First-principles data

compound; theory; remark; bond dissociation enthalpy at 298 K [kJ/mol]; Gibbs energy of reaction at 298 K and 1 bar [kJ/mol]; Gibbs energy of reaction at 500 K and 1 bar [kJ/mol]; Gibbs energy of reaction at 700 K and 1 bar [kJ/mol]
the gas-phase reaction GaH2(SH) → GaH2 + SH; ωB97M-V//PBE0-D3(BJ); not checked against measurements; 367.5; 325; 296; 268